Calculated properties

* Ca₂ScPt₇P₃ (No. 119): the Boltzmann equation for a metal (r2SCAN, scaled by Ziman's formula, with PBEsol's spin-orbit correction) r2SCAN Ziman electron-phonon resistivity at 77 K, SOC-corrected where applicable 10.45 uOhm cm
* 1T-TiTe2 (P-3m1): HSE06, intrinsic part, bands filled at 300 K spin Hall conductivity σSH from the HSE06 hybrid functional -100 ħ/e S/cm, HSE06 spin Hall conductivity with spin polarization parallel to the spin current 25 ħ/e S/cm